Within r2SCAN+rVV10, Rh3SBr7 [P3m1, trigonal] is found to have a density of 5.64 g/cm³, an energy above competing phases of 25 meV/atom and a cohesive energy of 3.36 eV/atom.

Within r2SCAN meta-GGA, AlVBPO8 [P2, monoclinic] is found to have a computed band gap of 3.64 eV.

Within r2SCAN meta-GGA, BaPtC3 [P6/mmm, hexagonal] is found to have a net magnetic moment of 0.00 μB per atom.

Ce3GeO8 [I-42m, tetragonal] was studied in DD-r2SCANH with spin-orbit coupling, where its computed band gap equals 3.34 eV.

Within r2SCAN+rVV10, CsInSiS4 [I222, orthorhombic] is found to have a computed band gap of 3.39 eV.

Within r2SCAN meta-GGA, Mn2AuHg [Fm-3m] is found to have a formation energy of -0.15 eV per atom.

LiAuS2 [C2/m, monoclinic] was studied in r2SCAN meta-GGA, where its volume equals 19.4 Å³ per atom.

LiAlI4 [I-4, tetragonal] was studied in DFT-LDA, where its volume equals 35.3 Å³ per atom.

SrRu2Ge2 [I4/mmm] was studied in anisotropic Eliashberg theory in PBEsol, where its superconducting temperature by anisotropic Eliashberg theory equals 0.0 K.

NaGaH4 [Cmcm] was studied in r2SCAN+rVV10, where its net magnetic moment equals 0.00 μB per atom.

cubic perovskite RbMgF3 [Pm-3m] was studied in HSE06 hybrid DFT, where its computed least direct gap equals 9.73 eV.

WSeS [P-6m2, hexagonal] was studied in rev-vdW-DF2, where its volume equals 19.3 Å³ per atom.

SrGaSn [P6_3mc, hexagonal] was studied in DFT (PBE), where its spin polarisation of the current, negative for the minority spin equals 0.0 %.

chalcopyrite ZnSnP2 [I-42d, tetragonal] was studied in G0W0@r2SCAN (with r2SCAN's spin-orbit coupling added), where its computed least direct gap by G0W0 with spin-orbit coupling equals 1.64 eV and its computed excess of the least direct gap over the band gap by G0W0 with spin-orbit coupling equals 0.00 eV.

LiZn4P3 [Cm, monoclinic] was studied in r2SCAN meta-GGA, where its hole mass in the heaviest direction equals 0.59 mₑ, its holes' distance to the next band at their edge equals 0.03 eV, its electrons' least distance to the next band, among the states near their edge equals 1.34 eV, its holes' least distance to the next band, among the states near their edge equals 0.01 eV and its mean mass of the heavier carrier equals 0.38 mₑ.

Within r2SCAN+rVV10, In3Hf2NCl2 [P-3m1, trigonal] is found to have a computed band gap of 0.00 eV.

Sc2Tc [I4/mmm, tetragonal] was studied in linear response in PBEsol, where its electron-phonon coupling λ equals 0.80.

3R-AgScO2 was studied in HSE06 hybrid DFT, where its computed least direct gap equals 4.16 eV.

Sc2ZrO5 [P-1, triclinic] was studied in r2SCAN meta-GGA, where its formation energy equals -3.79 eV per atom.

Within r2SCAN meta-GGA, BaNb6O16 [Amm2, orthorhombic] is found to have a formation energy of -2.96 eV per atom.

NbO2(ClO2) [P2_1, monoclinic] was studied in r2SCAN+rVV10, where its computed least direct gap equals 2.16 eV.

Within r2SCAN meta-GGA, LaSBr [Pnma, orthorhombic] is found to have a net magnetic moment of 0.00 μB per atom.

RbKSiF6 [F-43m, cubic] was studied in r2SCAN meta-GGA, where its volume equals 15.6 Å³ per atom.

Within r2SCAN meta-GGA, MgHgZn [P6_3/mmc, hexagonal] is found to have a formation energy of -0.12 eV per atom.

Mo2TcAlSi5 [I4mm] was studied in r2SCAN meta-GGA, where its formation energy equals -0.53 eV per atom.

Heusler CuAuZn2 [Fm-3m] was studied in r2SCAN meta-GGA, where its density equals 11.48 g/cm³, its energy above competing phases equals 18 meV/atom, its cohesive energy equals 2.70 eV/atom and its states at Fermi level equals 0.23 per eV per atom.

Within r2SCAN, of the electrons alone, at long wavelengths, MgBe2Cl6 [C2/c, monoclinic] is found to have a birefringence of 0.009 and a refractive index of 1.707.

Rb3SiF7 [P4/mbm, tetragonal] was studied in r2SCAN meta-GGA, where its density equals 3.83 g/cm³, its energy above competing phases equals -5 meV/atom and its cohesive energy equals 4.51 eV/atom.

Within r2SCAN meta-GGA, ordered CuIn0.5Ga0.5S2 [I-4, tetragonal] is found to have a net magnetic moment of 0.00 μB per atom.

Within HSE06 hybrid DFT, BiHg2BeF7 [P1, triclinic] is found to have a formation energy of -2.27 eV per atom.

Within HSE06 hybrid DFT, ZrSiO4 [I4_1/amd, tetragonal] is found to have a computed band gap of 6.49 eV. Measurements on it find a band gap of 6.5 eV (body-centred tetragonal, approximate).

Within HSE06+D3, CdSe [Fm-3m] is found to have a net magnetic moment of 0.00 μB per atom.